First-principles data

| Formula | Space group | Case | Functional | Remark | Result |
|---|---|---|---|---|---|
| tetragonal GaAl2P2Sb | I-4m2 | (100)-oriented surface, 4.0 Å thick layer | PBEsol | - | theoretical smallest direct gap 1.090 eV |
| Nb2AsP | Cm | - | LAK | doubtful: it includes the strain energy of another functional's geometry | formation energy -0.87 eV per atom |
| monoclinic Na2LaBiTe4 | P2/m | - | r2SCAN | - | theoretical widest gap near the Fermi level 1.604 eV; theoretical gap between filled and empty levels 1.604 eV |
| NiCu3 | P4/mmm | (110) surface, 7.1 Å film | LDA | doubtful: it includes the strain energy of another functional's geometry | surface energy 2.19 J/m² |
| stannite Cu2HgGeS4 | I-42m | Ni on the Hg site, 1 out of 4 | GAM | doubtful: the moment doesn't fit the electron count, so bands are partly filled on this k-mesh | net spin moment of the cell 1.779 μB; largest spin moment on one atom 0.991 μB |
| trigonal Sb3Te2S | P-3m1 | neutral Te vacancy (site 1 of 2), supercell size: 48 atoms | r2SCAN+D3(BJ) | - | mean outward shift of the defect site's first shell of neighbours -0.345 Å; largest shift of a host atom 0.918 Å |
| orthorhombic ZrGeSSe3 | Cmc21 | isolated sheet, 2-layer slab | SG4 | - | theoretical band gap 0.83 eV |
| monoclinic Ga6Al2P3As5 | Pm | neutral As on the Al site (site 2 of 2), supercell size: 32 atoms | DD-r2SCANH | - | theoretical widest gap near the Fermi level 0.506 eV; theoretical gap between filled and empty levels 0.506 eV |
| orthorhombic K2Li2SnTe4 | Fmm2 | - | LDA | - | electron effective mass 0.40 electron masses |
| monoclinic LaY3O6 | Cm | - | r2SCAN | - | transverse speed of sound in a polycrystal 2.731 km/s; elastic Debye temperature 377.1 K |
| tetragonal Pt3AgGa2 | P4/mmm | - | PET-MAD-S 1.6 (machine-learned potential) | - | bulk modulus 155 GPa |
| Zn2VO4 | C2/m | (100) surface, 15.2 Å film | HSE06 | doubtful | theoretical band gap 2.71 eV |
| Hf2TiMoN2 | Amm2 | C substituting for N (next to 4 Hf, 1 Mo and 1 Ti), 1 in 8 | HSE06 | - | density of states within about 0.4 eV of the Fermi level 0.341 states/eV per atom |
| B2 YbIr | - | (110)-oriented surface, 13.9 Å thick layer | r2SCAN+SOC | doubtful | density of states within about 0.2 eV of the Fermi level 5.691 states/eV per atom |
| trigonal MgHgZn4S6 | P3m1 | neutral Mg on the Zn site (site 1 of 4), supercell size: 36 atoms | revPBE0 | - | theoretical widest gap near the Fermi level 2.907 eV; theoretical gap between filled and empty levels 2.907 eV |
| rhombohedral silver indium selenide | R-3m | (11-20)-oriented surface, 5.9 Å thick layer | PBEsol | - | surface energy 0.62 J/m² |